First-principles data

the electron-attachment-induced cleavage of vapor-phase InHBr into neutral InH and the atomic bromine anion was studied in r2SCAN-D4//ωB97X-D3(BJ) (remark: not checked against measurements), where its thermochemical threshold energy at 0 K equals -0.86 eV.
Within r2SCAN-D4//ωB97X-D3(BJ), the gas-phase dissociative ionization e⁻ + Hf(NMe2)3(OEt) → Hf(NMe2)3 + OEt⁺ (rearranged) + 2 e⁻ (remark: not checked against measurements) is found to have a thermochemical threshold energy at 0 K of 11.46 eV.
the gas-phase dissociative ionization e⁻ + S(OMe)2 → S(OMe)⁺ + OCH3 + 2 e⁻ was studied in r2SCAN-D4//ωB97X-D3(BJ) (remark: not checked against measurements), where its thermochemical threshold energy at 0 K equals 11.28 eV.
the fragmentation of gaseous LaBr₂(NH₂) into LaBr₂ and NH₂⁻ upon electron capture was studied in CCSD(T)//ωB97X-D3(BJ) (remark: not checked against measurements), where its thermochemical threshold energy at 0 K equals 3.55 eV.
the gas-phase dissociative ionization e⁻ + CF3CF=CH2 → CF3CCH2⁺ + F + 2 e⁻ (parent molecule: 2,3,3,3-tetrafluoropropene) was studied in B2GP-PLYP-D3(BJ)//ωB97X-D3(BJ) (remark: this method's mean absolute error is over its lab check's limit), where its thermochemical threshold energy at 0 K equals 14.47 eV.
Within CCSD(T)//ωB97X-D3(BJ), electron-impact cracking of GaH(OH)₂ gas to Ga(OH)₂⁺ + H + 2e⁻ (remark: not checked against measurements) is found to have a thermochemical threshold energy at 0 K of 11.20 eV.
Within PBE0-D3(BJ)//ωB97X-D3(BJ), ZrO⁻ formation by electron attachment to gas-phase ZrO₂ with loss of a neutral oxygen atom (remark: not checked against measurements) is found to have a thermochemical threshold energy at 0 K of 5.26 eV.
the gas-phase dissociative electron attachment e⁻ + MoH(CO) → Mo(CO) + H⁻ was studied in B2GP-PLYP-D3(BJ)//ωB97X-D3(BJ) (remark: not checked against measurements), where its thermochemical threshold energy at 0 K equals 2.30 eV.
the gas-phase ion-pair process e⁻ + Al(OAc)₂ → Al(OAc)⁺ + OAc⁻ + e⁻ was studied in B2GP-PLYP-D3(BJ)//ωB97X-D3(BJ) (remark: not checked against measurements), where its thermochemical threshold energy at 0 K equals 8.52 eV.
the gas-phase dissociative ionization e⁻ + 4-MeC6H4NH2 → C7H7 (SMILES Cc1cc[c]cc1) + NH2⁺ + 2 e⁻ (parent molecule: 4-methylaniline) was studied in B2GP-PLYP-D3(BJ)//ωB97X-D3(BJ) (remark: this method's mean absolute error is over its lab check's limit), where its thermochemical threshold energy at 0 K equals 15.52 eV.
the gas-phase dissociative ionization e⁻ + TiCpCl2 → TiCl2 + Cp⁺ + 2 e⁻ was studied in B2GP-PLYP-D3(BJ)//ωB97X-D3(BJ) (remark: not checked against measurements), where its thermochemical threshold energy at 0 K equals 12.33 eV.
Within PBE0-D3(BJ)//ωB97X-D3(BJ), the gas-phase dissociative electron attachment e⁻ + InH2Me → InH2⁻ + CH3 (remark: not checked against measurements) is found to have a thermochemical threshold energy at 0 K of 1.31 eV.
the gas-phase dissociative electron attachment e⁻ + MoCl(OMe) → MoCl + OCH3⁻ was studied in B2GP-PLYP-D3(BJ)//ωB97X-D3(BJ) (remark: not checked against measurements), where its thermochemical threshold energy at 0 K equals 2.17 eV.
the dissociative (e,2e) ionization of gas-phase HfCl(OH)₂ to OH⁺ and neutral HfCl(OH) was studied in B2GP-PLYP-D3(BJ)//ωB97X-D3(BJ) (remark: not checked against measurements; the spin-orbit correction may lower a closed shell slightly too much), where its thermochemical threshold energy at 0 K equals 18.49 eV.
the polar dissociation of an isolated AlFI₂ molecule to AlFI⁺ and I⁻ by electron impact was studied in ωB97M-V//ωB97X-D3(BJ) (remark: not checked against measurements), where its thermochemical threshold energy at 0 K equals 8.15 eV.
Within ωB97M-V//ωB97X-D3(BJ), the gas-phase dissociative electron attachment e⁻ + RuF(NH2) → Ru(NH2) + F⁻ (remark: not checked against measurements) is found to have a thermochemical threshold energy at 0 K of 1.60 eV.